Cu1 Ni2 Pt1 in #139 was studied in r2SCAN, where its average interband ε₂ between 800 and 2500 nm equals 53. Ca2GeSi in P21/m was studied in r2SCAN, where its Ge–Si nearest-neighbor distance equals 2.51 Å and its Ca–Si nearest-neighbor distance equals 3.09 Å.